Simulation summary

compound	space group	method	width of the photon-energy range with hyperbolic dispersion [eV]	absorptive part ε2 of the interband dielectric function averaged from 800 to 2500 nm
Li2MgPd2In2	R-3m, #166	r2SCAN meta-GGA	0.00	25
Sc2AgAl2	C2/m, #12	r2SCAN meta-GGA	0.00	40